the gas-phase dissociative electron attachment e⁻ + Si(NMe2)(OMe)2 → Si(NMe2)(OMe) + OCH3⁻ was studied in PBE0-D3(BJ)//ωB97X-D3(BJ) (remark: not checked against measurements), where its thermochemical threshold Eth(0 K) equals 1.32 eV.
Within B2GP-PLYP-D3(BJ)//ωB97X-D3(BJ), the gas-phase dissociative ionization e⁻ + BCl2(OtBu) → BCl(OtBu)⁺ + Cl + 2 e⁻ (remark: not checked against measurements) is found to have a thermochemical threshold Eth(0 K) of 10.99 eV.
Within PBE0-D3(BJ)//ωB97X-D3(BJ), the gas-phase ion-pair formation e⁻ + GaCl(NMe2)2 → Ga(NMe2)2⁺ + Cl⁻ + e⁻ (remark: not checked against measurements) is found to have a thermochemical threshold Eth(0 K) of 7.20 eV.
Within ωB97M-V//ωB97X-D3(BJ), Pd⁺ production in the gas phase through e⁻ + PdS → Pd⁺ + S + 2e⁻ (remark: not checked against measurements; includes a large, rough spin-orbit shift) is found to have a thermochemical threshold Eth(0 K) of 10.60 eV.
the gas-phase dissociative ionization e⁻ + WCl(NH2) → WCl + NH2⁺ + 2 e⁻ was studied in B2GP-PLYP-D3(BJ)//ωB97X-D3(BJ) (remark: not checked against measurements; a ground state's spin is unsure), where its thermochemical threshold Eth(0 K) equals 15.34 eV.
Within r²SCAN-D4//ωB97X-D3(BJ), the gas-phase dissociative electron attachment e⁻ + Te(iPr)F → Te(iPr) + F⁻ (remark: not checked against measurements; a structure keeps a stray imaginary mode) is found to have a thermochemical threshold Eth(0 K) of 0.28 eV.
the gas-phase dissociative ionization e⁻ + Mn(MeCp)(CO)2 → Mn(MeCp)(CO)⁺ + CO + 2 e⁻ was studied in B2GP-PLYP-D3(BJ)//ωB97X-D3(BJ) (remark: not checked against measurements; a ground state's spin is unsure; spin-contaminated), where its thermochemical threshold Eth(0 K) equals 7.47 eV.
the gas-phase ion-pair formation e⁻ + SiH2(OEt)2 → SiH2(OEt)⁻ + OEt⁺ (rearranged) + e⁻ was studied in r²SCAN-D4//ωB97X-D3(BJ) (remark: not checked against measurements), where its thermochemical threshold Eth(0 K) equals 9.93 eV.